Computed values

Within DFT (r2SCAN), ScNiIr₂B in P4/mmm, No. 123 is found to have a Sc 3d projected DOS at the Fermi level (states/eV per Sc atom) of 0.033, a Ni 3d projected DOS at the Fermi level (states/eV per Ni atom) of 0.25, an Ir 5d projected DOS at the Fermi level (states/eV per Ir atom) of 0.075 and a B 2p projected DOS at the Fermi level (states/eV per B atom) of 0.057.
Within DFT (r2SCAN), FePtAl2 in P4/mmm is found to have a Fe 3d projected DOS at the Fermi level (states/eV per Fe atom) of 0.40, a Pt 5d projected DOS at the Fermi level (states/eV per Pt atom) of 0.19 and an Al 3p projected DOS at the Fermi level (states/eV per Al atom) of 0.18.
Within DFT (r2SCAN), MnCuSb in F4̄3m, No. 216 is found to have a Mn 3d projected DOS at the Fermi level (states/eV per Mn atom) of 0.072, a Cu 3d projected DOS at the Fermi level (states/eV per Cu atom) of 0.028, a Sb 5s projected DOS at the Fermi level (states/eV per Sb atom) of 0.010 and a Sb 5p projected DOS at the Fermi level (states/eV per Sb atom) of 0.085.
Within DFT (r2SCAN), Sc₅MgIn₃ in P6₃/mcm, No. 193 is found to have a Sc 3d projected DOS at the Fermi level (states/eV per Sc atom) of 0.74, an In 5s projected DOS at the Fermi level (states/eV per In atom) of 0.003 and an In 5p projected DOS at the Fermi level (states/eV per In atom) of 0.13.
Hf₂Ta₃Ru in P6₃/mmc, No. 194 was studied in DFT (r2SCAN), where its Hf 5d projected DOS at the Fermi level (states/eV per Hf atom) equals 0.36, its Ta 5d projected DOS at the Fermi level (states/eV per Ta atom) equals 0.40 and its Ru 4d projected DOS at the Fermi level (states/eV per Ru atom) equals 0.15.
Ag6NiF12 in R-3 was studied in r2SCAN+U, where its Ag 4d projected DOS at the Fermi level (states/eV per Ag atom) equals 0.73, its Ni 3d projected DOS at the Fermi level (states/eV per Ni atom) equals 0.11 and its F 2p projected DOS at the Fermi level (states/eV per F atom) equals 0.18.
Within DFT (r2SCAN), V₂₃C₆ in Fm3̄m, No. 225 is found to have a V 3d projected DOS at the Fermi level (states/eV per V atom) of 0.90 and a C 2p projected DOS at the Fermi level (states/eV per C atom) of 0.069.
Ca₂Pd₅Zn₄ in Fmmm, No. 69 was studied in DFT (r2SCAN), where its Ca 3d projected DOS at the Fermi level (states/eV per Ca atom) equals 0.34, its Pd 4d projected DOS at the Fermi level (states/eV per Pd atom) equals 0.15 and its Zn 3d projected DOS at the Fermi level (states/eV per Zn atom) equals 0.009.